Calculated properties

Calculations on the reaction between HF, CH<sub>3</sub>OH and F<sub>3</sub>Si–OSiF<sub>3</sub> with CCSD(T) at the basis limit yield an activation barrier of -0.118 eV and an energy change of the reaction of -0.150 eV.
Calculations on the elimination of COF<sub>2</sub> from H<sub>2</sub>FSi-OCF<sub>3</sub> with OrbMol (a learned potential, on PBE0 structures) yield an activation barrier of 1.287 eV and an energy change of the reaction of -0.075 eV.
Calculations on the reaction of HF and CH3OH with H3Si-OH with OrbMol (a learned potential, on PBE0 structures) yield an activation barrier of -0.090 eV and an energy change of the reaction of -0.436 eV.
Calculations on H<sub>3</sub>Si–OCF<sub>3</sub> + HF with MP2 (Psi4) yield an activation barrier of 1.095 eV and an energy change of the reaction of -0.309 eV.
With OrbMol (a learned potential, on PBE0 structures), we obtain for the elimination of COF<sub>2</sub> from H<sub>2</sub>(H<sub>3</sub>C)Si-OCF<sub>3</sub> an activation barrier of 1.415 eV and an energy change of the reaction of -0.007 eV.
With OrbMol (a learned potential, on PBE0 structures), we obtain for the exchange channel of the reaction between F<sub>3</sub>Si–OH and COF<sub>2</sub> an activation barrier of 1.449 eV and an energy change of the reaction of -0.651 eV.
Calculations on the reaction between HF, H<sub>2</sub>O and F<sub>2</sub>(HO)Si–OSiH<sub>3</sub> with B3LYP-D4 (PySCF, basis: jun-cc-pV(Q+d)Z) yield an activation barrier of 0.158 eV and an energy change of the reaction of -0.060 eV.
With ωB97M-V (Psi4, def2-TZVPD), we obtain for F<sub>2</sub>(HO)Si–OCH<sub>3</sub> + HF an activation barrier of 0.479 eV and an energy change of the reaction of -0.268 eV.
With MP2 (Psi4), we obtain for the elimination of C<sub>2</sub>F<sub>4</sub> from H<sub>2</sub>FSi-CF<sub>2</sub>CF<sub>3</sub> an activation barrier of 2.060 eV and an energy change of the reaction of -0.012 eV.
Calculations on CH3F exchanging with F2Si in an F-capped Si2O2 ring with r2SCAN-D4 (Psi4) yield an activation barrier of 1.703 eV and an energy change of the reaction of -1.886 eV.